BaSrC₃ (C2/m) by DFT-HSE06 => computed min. direct gap 0.91 eV, bandgap calculated with spin–orbit coupling (SOC) 0.91 eV
TaW₄ (I4/m) by DFT-PBEsol => atomic volume 16.0 A^3/atom